Computed values

Formula; Case; Theory; Net spin moment of the cell [μB]; Largest spin moment on one atom [μB]
γ-dinickel orthosilicate; Ti substitutional on Si (TiSi), sublattice concentration 1/4; LDA+U; 16; 1.716